First-principles data

- isolated neutral Al–Br atom pair, lowest-energy electronic solution found, head-on encounter, energy as E_CM: scalar-relativistic CCSD(T) (remark: not checked against measurements) minimum approach distance at an energy of 1 eV 1.674 Å, minimum approach distance at an energy of 3 eV 1.611 Å, minimum approach distance at an energy of 10 eV 1.466 Å, minimum approach distance at an energy of 30 eV 1.255 Å, minimum approach distance at an energy of 100 eV 0.955 Å, minimum approach distance at an energy of 300 eV 0.709 Å
- La,Cl-codoped monoclinic ZrO2 (P21/c) with La on 3.12% of cation sites and Cl on 1.56% of anion sites, unstressed, disorder represented by a single Zr31LaO63Cl quasirandom cell: DFT (r2SCAN) (remark: not checked against measurements) pseudocubic lattice parameter, shortest axis 5.180 Å, intermediate pseudocubic lattice parameter 5.278 Å, largest of the three pseudocubic cell lengths 5.319 Å
- V_O in a stack of (010) m-ZrO2 between (001) TiN electrodes, within the monoclinic ZrO2 layer, d = 4.6 Å from the electrode's outermost plane, interface 1, 3 Zr neighbours, 9.2×10¹³ cm^-2: hybrid DFT (HSE06) (remark: one site in one model; includes another atom's leaving its site) q at E_F of the electrode 2 e, ΔN_Bader of the electrode due to the defect (positive for electrons gained) 0.78, smallest Zr-Zr separation across the vacancy 4.52 Å
- initial complex formed between IrCl3 and NH3 in the gas phase before the oxidative-addition step that yields IrH(NH2)Cl3, S = 1: PBE0-D3(BJ)//ωB97X-D3(BJ) (remark: not checked against measurements; strong spin-orbit coupling is left out) enthalpy relative to the separated reactants at 298 K -166.9 kJ mol⁻¹
- am-Al2O3 with a surface OH concentration of 7.2 per nm², surface O atom (bonded to Al, and to N of the adsorbate; 0.6 Å below the adsorbate-free surface's top heavy atom) beside reacted NH (turned into NH2 (with H from the slab, on O)), coverage 0.90 × 10¹⁴ cm⁻²: r2SCAN+rVV10 (remark: one small patch, and a learned potential made the glass; the surface is metastable, as it has a lower form; other products may be lower) d(O–Al) 1.83 Å, O–N(ads) bond length 1.43 Å
- wurtzite gallium(III) nitride, substitutional germanium impurity at the nitrogen site (Ge_N), charge +2, spin 3/2, about C3v symmetry, nucleus: Ga with 3 N at 1.90 Å and 1 Ge at 2.41 Å, 2.41 Å from the atom with the most spin: DD-PBE0 on HSE06 geometries C_Q(⁶⁹Ga) 57.1 MHz, spin-up minus spin-down electron count in the atom's Voronoi cell 0.110 electrons
- isolated neutral Pd–Cs atom pair, lowest-energy electronic solution found, head-on encounter, energy as E_CM: scalar-relativistic Hartree-Fock (remark: not checked against measurements) minimum approach distance at an energy of 1 eV 2.226 Å, minimum approach distance at an energy of 3 eV 2.005 Å, minimum approach distance at an energy of 10 eV 1.750 Å, minimum approach distance at an energy of 30 eV 1.505 Å, minimum approach distance at an energy of 100 eV 1.231 Å, minimum approach distance at an energy of 300 eV 0.991 Å
- 2-atom Rh cluster on the clean buckled-dimer Si(100)-p(2×2) surface, lowest-energy structure found, surface reactions included: rev-vdW-DF2 (remark: the same calculation in r2SCAN+rVV10 missed its lab check; it reacts with the surface, and a lower structure may well be missing) per-atom energy with the bulk metal as zero 0.35 eV, mean adsorption energy per atom relative to free atoms (positive = exothermic) 5.76 eV
- amorphous phase of In-Ga-Zn-O with 1:1:4 cation stoichiometry, O atom (neighbours Zn at 1.95 Å (which has 4 O), Zn at 1.97 Å (4 O), Zn at 1.99 Å (2 O), Zn at 2.01 Å (3 O); 2.48 Å from the defect) at an O vacancy holding one H (charge -1; as H on metal; the missing O was bonded to 1 In and 3 Zn; nearest metals Zn at 1.6 Å, Zn at 1.8 Å, In at 2.0 Å, Zn at 2.1 Å and Zn at 3.5 Å): HSE06 on r2SCAN geometries (remark: such values missed their lab check; a learned potential made the glass; it may ionize in a larger cell; metals trap two of the electrons, and in HSE06 such forms are almost never as stable as charge +1) ¹⁷O C_Q -2.51 MHz, electric field gradient asymmetry parameter 0.55
- SiO2-on-silicon system with (001) substrate orientation, O atom (bonded to 1 Si at 1.64 Å and 1 As at 1.80 Å with an angle of 134°; bonded to the added As; 1.9 Å into the amorphous SiO2 from the interface) at a Si dangling bond (backed by three O) with As in place of the Si (charge 0; 3.0 Å into the amorphous SiO2 from the interface) in a stack: hybrid DFT (HSE06) (remark: one small model of the interface) ground-state IAO charge of O -0.88 e
- interstitial H in amorphous In-Zn oxide (In:Zn = 1:5): hybrid DFT (HSE06) (remark: a learned potential made the glass; not checked against measurements; only 9 of 24 sites gave a value; a larger cell would probably lower r2SCAN's barrier at most sites) site-to-site standard deviation of the minimum single-hop barrier from metal-bound H to a hydroxyl, q = -1 0.22 eV
- gas-phase ion-pair dissociation e⁻ + CF3CF2CHF2 → CF3CF2CHF⁺ + F⁻ + e⁻, parent molecule: 1,1,1,2,2,3,3-heptafluoropropane: PBE0-D3(BJ)//ωB97X-D3(BJ) (remark: not checked against measurements) thermodynamic threshold energy at 0 K 11.22 eV
- amorphous indium-gallium oxide (1:5 In:Ga), O atom (bonded to 3 Ga; 3.16 Å from the defect) at an O vacancy holding one H (charge -1; as H on metal; the missing O was bonded to 3 Ga; nearest metals Ga at 1.8 Å, Ga at 1.9 Å, Ga at 2.2 Å, Ga at 3.3 Å and Ga at 3.9 Å): LAK on r2SCAN geometries (remark: such values missed their lab check; a learned potential made the glass; metals trap two of the electrons, and in HSE06 such forms are almost never as stable as charge +1) ¹⁷O C_Q -4.26 MHz
- Al/Ni-terminated NiAl(110) with adsorbed cyclo-C(CH2CH3)CH2CH2CHCH: rev-vdW-DF2 (remark: this method missed its lab check) E_f (vs. CH4(g), H2(g)) 6.02 eV
- Si0.5Ge0.5(100)-(2×1) slab with every dimer atom bonded to a single H, etch step (*Ge)2(*SiH)GeH + H2O(g) → (*Ge)2GeH(OH) + *SiH2 (H2O breaking the Ge-Si dimer bond), surface unit cell of 1.22 nm²: transition-state theory on rev-vdW-DF2//r2SCAN+rVV10 (remark: r2SCAN+rVV10 missed its lab check on barriers; one random arrangement of the alloy) log10(rate/s⁻¹) per free site, from the gas at 1 Torr and 25 °C -17.4, log10(rate/s⁻¹) per free site, from the gas at 1 Torr and 250 °C -8.6, log10(rate/s⁻¹) per free site, from the gas at 1 Torr and 600 °C -3.9, base-10 logarithm of the forward rate constant in s⁻¹ at 25 °C, with the adsorbed state as the initial state -10.9, base-10 logarithm of the forward rate constant in s⁻¹ at 250 °C, with the adsorbed state as the initial state -1.2
- removal of one fluorine atom from an isolated GeFCl molecule to leave GeCl: r2SCAN-D4//ωB97X-D3(BJ) (remark: not checked against measurements) bond dissociation energy D_0 5.44 eV